Computed values

r²SCAN gives FeSn4 in P4/mmm a density of 7.29 g/cm³, an energy above competing phases of 136 meV/atom, a cohesive energy of 3.41 eV/atom and a states at Fermi level of 0.35 per eV per atom.